Computed values

r²SCAN predicts that the (100) surface plane of tetragonal LiFeCl$_{4}$ [I$\bar{4}$, tetragonal] (11.1 Å slab) has a magnetization M of 0.83 Bohr magnetons per atom.
r²SCAN predicts that a (100) film of Ni2AuZn (about 8 Å thick (on the ordered crystal's own axes), with Pt for the outermost Au) has a magnetization M of 0.25 Bohr magnetons per atom.